Simulation summary

Within GGA-PBEsol, a free-standing 1.19 nm thick (0001) film of Co in P63/mmc (6 atomic layers, with 9.6 Cl atoms/nm² adsorbed in an ordered layer on the top face) (remark: not checked against measurements; the adsorbed atoms are so close that they probably repel and overlap) is found to have an E<sub>ads</sub> per Cl atom (vs. ½ Cl<sub>2</sub>, negative = exothermic, ZPE excluded) of -1.15 eV. Within RPBE, Ti_1 on Fe(100) (remark: functionals disagree on its spin) is found to have an adatom–Fe bond length (shortest) at the most stable site of 2.44 Å, an elevation above the unadsorbed surface's outermost atom at the energetically lowest site of 1.44 Å, a Bader charge q in the most favorable site of 0.69 e and an absolute Hirshfeld spin moment of the adatom at its most stable site of 1.53 μ_B. gaseous MoCl(NCMe)2 (name: bis(acetonitrile)chloromolybdenum) was studied in ωB97M-V without VV10//ωB97X-D3(BJ) (remark: not checked against measurements), where its static electronic polarizability (α<sub>xx</sub> + α<sub>yy</sub> + α<sub>zz</sub>)/3 equals 17.1 Å³. AlCl3 adsorbed on Al/Ni-terminated NiAl(110) precovered with 3.0 Me-amd per nm² (1.64 nm² cell, Me-amd: N,N'-dimethylacetamidinate) was studied in RPBE//rev-vdW-DF2 (remark: the same calculation in rev-vdW-DF2 missed its lab check on clean surfaces; the clean surface's cell may differ in width), where its change in adsorption energy relative to the clean surface (positive = weaker binding) equals 2.77 eV. Ir(acac)3 on the H-covered Ir(211) surface (H coverage 5.5 nm⁻²) (1.82 nm² cell, acac: acetylacetonate) was studied in RPBE//rev-vdW-DF2 (remark: the same calculation in rev-vdW-DF2 missed its lab check on clean surfaces), where its adsorbate binding energy (negative = attractive) equals 1.12 eV and its change in adsorption energy relative to the clean surface (positive = weaker binding) equals 1.46 eV. Within transition-state theory on r2SCAN+rVV10, a single Al adatom on Rh(100) (remark: this method missed its lab check on barriers; the program warned about an electronic state; the prefactor is assumed, and may be tenfold off) is found to have an atomic exchange rate per path, adatom with surface atom, at 25 °C of 5e-10 s⁻¹, an atomic exchange rate per path, adatom with surface atom, at 100 °C of 1.4e-05 s⁻¹, an atomic exchange rate per path, adatom with surface atom, at 250 °C of 1.7 s⁻¹ and an atomic exchange rate per path, adatom with surface atom, at 400 °C of 1100 s⁻¹. Within PW6B95-D3(BJ)//ωB97X-D3(BJ), the gas-phase protolysis Ti(N(CH3)2)3Cp + HCOOH → Ti(N(CH3)2)3(HCOO) + CpH (remark: the same calculation in ωB97M-V missed its lab check on transition metals' reaction enthalpies) is found to have a molar reaction enthalpy Δ<sub>r</sub>H at T = 298 K of -16.8 kJ/mol. the aqueous reaction Si(OH)3(N(CH3)(SiH3)) + H3PO4 → SiH3(NHCH3) + Si(OH)3(OP(O)(OH)2) (undissociated molecules at 1 mol/L in pure water, no explicit solvent) was studied in DLPNO-CCSD(T)/CBS//B3LYP-D4 plus ωB97M-V/SMD solvation (remark: checked against only a few measurements), where its Gibbs free energy change for the reaction at 25 °C equals -37.5 kJ/mol. Within PBEsol ΔSCF on r2SCAN+rVV10 geometries, a C atom (in C5HF6O2; bonded to 3 F and C; C-F 1.31 to 1.47 Å, C-C 1.50 Å) of reacted hexafluoroacetylacetone (enol) (split into C5HF6O2 (on Ga and N) and H (on N)) on bare GaN(10-10) (coverage 1.01 per nm²) (remark: its lab check passed, but had no case like this; other products may be lower; less sure, as electrons probably drifted into a level that the hole pulls down) is found to have a C 1s binding energy (referenced to the vacuum level of the adsorbate-free surface, calibrated to one measured line) of 297.15 eV. A Ge dopant on a Si site complexed with a Ge dopant on a Si site in beta-silicon nitride in P6<sub>3</sub>/m (charge -1, spin 1/2, about C1 symmetry, nucleus: Si with 4 N at 1.73 to 1.74 Å, 4.51 Å from the atom with the most spin) was studied in HSE (remark: this charge is never the stable one), where its atomic spin population (Voronoi partitioning) equals 0.006 electrons, its s-orbital spin population in the atom's PAW sphere equals 0.002 electrons and its p-orbital spin population in the atom's PAW sphere equals 0.003 electrons. Within scalar-relativistic Hartree-Fock, an isolated pair of neutral Os and Tl atoms (lowest electronic state found, spin-unrestricted) (remark: unlike r2SCAN's) is found to have a N↑ − N↓ at 1.6 Å separation of 3 and a N↑ − N↓ at 1.8 Å separation of 3. initially bare anatase TiO2(001), after replacing 5.5 O per nm² by 2 F each (1.28 nm² cell) was studied in r2SCAN+rVV10 (remark: the starting surface has a lower form), where its mean Bader charge of added F bonded to 1 Ti equals -0.58 e and its average F-Ti distance for added F with 1 bonded Ti neighbors equals 1.748 Å. Within RPBE on r2SCAN geometries, a Hf dopant on a Si site in zirconium disilicide in Cmcm (lowest-energy inequivalent site) (remark: not checked against measurements) is found to have a dissolution energy of Hf with elemental bulk Hf and Si as reference states of 1.26 eV. Within HSE06 (partly with r2SCAN force constants) + T-matrix, a Ge dopant on a C site in 4H-silicon carbide (hexagonal C position in the 4H lattice, charge q = +2, 2 unpaired e⁻) (remark: not checked against measurements; the defect's scattering is probably a little low; a charged defect's resonance can depend on the cell's size; leaves out scattering by the defect's spin or reorientation; rough, as its electronic state depends on the k-points; the force constants are rough) is found to have a lowest-lying phonon scattering resonance frequency, phase-shift derived, sharp or broad of 2.2 THz. Within RPBE//rev-vdW-DF2, the reaction HCOOH* → HCOO* + H* on Mo(321) precovered with 3.0 (CH3)3CN per nm² (1.67 nm² cell) (remark: the layer has a lower arrangement that the search missed; counts from the reactant's rearranged layer; the search may have missed a lower arrangement of the layer; any barrier to entering the layer is left out) is found to have an E<sub>TS</sub> − E(gas-phase reactant) of 0.84 eV. the reaction RuCp(CO)2* → Ru(CO)2* + (Cp)* on Ru(10-11) was studied in RPBE//rev-vdW-DF2 (remark: a much lower path may exist; DFT didn't follow the whole path), where its transition-state energy relative to the adsorbed reactant equals 1.57 eV. A Zr dopant on a Hf site complexed with a Ba dopant on a Hf site in monoclinic hafnium oxide in P2<sub>1</sub>/c (charge -1, spin 1/2, about C1 symmetry, nucleus: Hf with 7 O at 2.04 to 2.21 Å, 2.16 Å from the atom with the most spin) was studied in HSE (remark: this charge is never the stable one; the isotropic part lacks core polarization), where its isotropic hyperfine coupling constant of ¹⁷⁷Hf equals -9.49 MHz and its ¹⁷⁷Hf dipolar HFC A<sub>dip</sub> (A∥ = A<sub>iso</sub> + 2A_dip) equals -0.50 MHz. Au_Si near the SiO<sub>2</sub>/Si(001) interface (3.6 Å deep in Si, measured from interface 1) was studied in TASK (remark: one site in one model), where its ε(0/-1) − E<sub>VBM</sub>, Si equals 0.28 eV. An ordered monolayer of the carboxylic acid C19H38O2 (R-COOH → RCOO* + ½ H2, R = octadecyl) on bare CoSi2(111), ending in a Si-Co-Si trilayer (molecules packed at 4.1 per nm², 2 to a cell) was studied in rev-vdW-DF2 (remark: this kind of calculation missed its lab check), where its d<sub>SAM</sub> (top uncoated-surface atom to top adsorbate atom, excl. H) equals 18.8 Å. The (1 0 1) facet of tantalum trialuminide in I4/mmm (relaxed 1×1 D0_22 slab (17.5 Å thick, Al-terminated both sides, cut at a 0.87 Å layer gap), one face, topmost Al atom) was studied in r²SCAN (remark: r2SCAN probably overstates the clean faces' magnetism), where its outward displacement relative to the bulk-terminated position, lower of 2 distinct values equals -0.08 Å, its outward displacement from the bulk site, higher of its 2 distinct values equals -0.07 Å, its in-plane displacement from the bulk position, smallest of 2 distinct values equals 0.01 Å, its in-plane displacement from the bulk position, larger of its 2 distinct values equals 0.21 Å, its q<sub>Bader</sub> (lower of 2 distinct values) equals 0.17 e and its Bader atomic charge (maximum of 2 unique values) equals 0.21 e. Within LAK on r2SCAN geometries, an O atom (bonded to 2 In and 1 Ga; 3.08 Å from the defect) at an O vacancy holding one H (charge -1; as H on metal; the missing O was bonded to 1 In and 2 Ga; nearest metals Ga at 1.6 Å, Ga at 1.6 Å, In at 2.3 Å, In at 3.4 Å and Ga at 3.6 Å) in a-InGaO (In:Ga = 1:1) (remark: such values missed their lab check; a learned potential made the glass; metals trap two of the electrons, and in HSE06 such forms are almost never as stable as charge +1) is found to have a nuclear quadrupole coupling constant C_Q of ¹⁷O of 4.75 MHz. An O atom (neighbours Ga at 1.89 Å (which has 3 O), Ga at 1.98 Å (5 O), Ga at 2.06 Å (5 O); 3.02 Å from the defect) at an O vacancy (charge 0; the missing O was bonded to 3 Ga and 1 Zn; nearest metals Ga at 1.4 Å, Ga at 1.8 Å, Zn at 2.6 Å, Ga at 2.8 Å and Ga at 3.5 Å) in a-GaZnO (Ga:Zn = 5:1) (1 eV broadening applied, energy calibrant: measured ZnO peak) was studied in r2SCAN with a full core hole (remark: such values missed their lab check; a learned potential made the glass; includes a lasting rearrangement of the glass), where its O K-edge XANES onset energy at σ = 0.25 Mb equals 531.94 eV, its E<sub>centroid</sub> (O K-edge XAS, 528–548 eV) equals 538.72 eV, its O K-edge NEXAFS peak position (1st of 3) equals 534.3 eV, its energy of the 2nd of 3 peaks in the O K-edge XANES equals 539.2 eV and its oxygen K-edge NEXAFS peak position (3rd peak out of 3) equals 547.0 eV. a shorted capacitor of polar (Pca21) Hf0.5Zr0.5O2 (111) between Ir(111) electrodes (6 cation planes thick, ordered alloy, fcc Ir strained to fit the film, abrupt single-domain model, polarization counted from cubic fluorite, with 1 O added for each outermost cation at its top interface, polarized toward the top interface) was studied in TASK on r2SCAN+rVV10 geometries (remark: not checked against measurements), where its out-of-plane electric field E<sub>film</sub> (negative if opposed to the polarization P) equals 7.2 MV/cm. Within RPBE//r2SCAN+rVV10, the reaction HBr(g) → Br(surface) + 1/2 H2(g) on Br/W(110) with 10.6 Br atoms nm⁻² adsorbed on the originally clean surface (surface area of 0.85 nm² per cell) (remark: r2SCAN+rVV10 missed its lab check) is found to have a mean energy change of the reaction on going from zero to this coverage of -0.84 eV. An ordered monolayer of the alkyne C10H18 (R-C≡CH → RCC* + ½ H2, R = octyl) on bare Ni(111) (3.85 molecules per nm², 1 per cell) was studied in r2SCAN+rVV10 on rev-vdW-DF2 geometries (remark: not checked against measurements), where its reaction energy per molecule relative to the uncoated surface and gas-phase molecules (negative = favorable) equals -2.56 eV and its work function of the surface without the monolayer equals 5.03 eV. the gas-phase formation of ScBr<sub>2</sub>Cl and SiBr(CH<sub>3</sub>)<sub>3</sub> from ScBr<sub>3</sub> and SiCl(CH<sub>3</sub>)<sub>3</sub> via ligand exchange was studied in r2SCAN-D4//ωB97X-D3(BJ) (remark: not checked against measurements; the saddle lies below the separated products), where its enthalpy of activation at 298 K (singlet pathway, from separated reactants) equals -1.0 kJ/mol. Within r2SCAN on r2SCAN+rVV10 geometries, an N atom (bonded to 2 C and Al, and to Al of the surface; one of 3 alike) of intact adsorbed Al(NMe2)3 on clean (0001) face of Al<sub>2</sub>O<sub>3</sub> in the alpha phase (adsorption density 0.73 nm⁻²) (remark: partly dissociated, with a bond stretched by over 18%) is found to have a Q<sub>Bader</sub> of N (ground state) of -1.51 e, a net Bader charge of the core-ionized nitrogen atom, core-hole charge included of -1.32 e and an increase in the adsorbate's Bader electron population with the core hole (an overestimate of the charge transfer) of 0.15. Within r2SCAN with a full core hole, an O atom (neighbours Ga at 1.84 Å (which has 4 O), Ga at 1.93 Å (6 O), Ga at 1.93 Å (5 O); 3.26 Å from the defect) at an O vacancy (charge 0; the missing O was bonded to 1 In and 3 Ga; nearest metals Ga at 1.3 Å, In at 2.2 Å, Ga at 2.4 Å, Ga at 3.0 Å and In at 3.5 Å) in a-InGaO (In:Ga = 1:5) (remark: such values missed their lab check; a learned potential made the glass) is found to have an oxygen K-edge absorption threshold shift ΔE relative to the same atom in the absence of the defect of -0.31 eV and a shift of the intensity-weighted mean energy of the O K-edge absorption vs. the same atom with the defect absent of 0.43 eV. Si2H6 adsorbed on bare InP(110) (coverage 0.68 per nm², intact) was studied in r2SCAN+rVV10, where its shortest H_ads–In_surf bond distance equals 2.34 Å, its largest Δr(Si–H) upon adsorption equals 0.017 Å and its largest change in silicon-silicon bond length on adsorption equals 0.011 Å. Zn2SnO4 (P4122) with Cl on 3.12% of the O sites (1.5×10²¹ cm⁻³) (periodic array of neutral dopants, site beside 3 Zn and 1 Sn, at the undoped r2SCAN lattice, site symmetry 1, no spin-orbit coupling) was studied in LAK on r2SCAN geometries (remark: the same calculation in HSE06 missed its lab check), where its c-axis optical effective mass of the undoped host at the same electron density in the rigid-band approximation equals 0.460 m0 and its optical effective mass perpendicular to the c axis (undoped host, rigid bands, same electron concentration) equals 0.470 m0. Within PBEsol on r2SCAN geometries, the recoil ejection of Si(NH2) from the surface of rearranged form of α-cristobalite SiO2(101) with NH2 (Si(NH<sub>2</sub>) recoiling as a unit along the outward normal, bound to the surface by 3 Si–O bonds, its Si initially 2.35 Å below the uppermost atom, 1.63 nm² supercell at 0 K) (remark: not checked against measurements) is found to have an E<sub>removal</sub> (neutral Si(NH<sub>2</sub>) to infinite separation, unrelaxed) of 15.88 eV. A Zn atom (neighbours O at 1.90, 1.96 and 2.00 Å; H at 1.64 Å; nearest metal Zn at 2.70 Å; 1.64 Å from the defect) at an O vacancy with one H 3.1 Å away (charge -1; as H on metal; the missing O was bonded to 1 In, 1 Ga and 2 Zn; the metals nearest to the vacant site are In at 1.7 Å, In at 2.1 Å, Zn at 2.2 Å, Ga at 2.7 Å and Zn at 3.2 Å) in a-InGaZnO (In:Ga:Zn = 1:1:2) was studied in HSE06 on r2SCAN geometries (remark: such values missed their lab check; a learned potential made the glass; metals trap two of the electrons, and in HSE06 such forms are almost never as stable as charge +1; includes a lasting rearrangement of the glass), where its C_Q (e²qQ/h) of ⁶⁷Zn equals -17.8 MHz and its EFG asymmetry parameter η equals 0.85.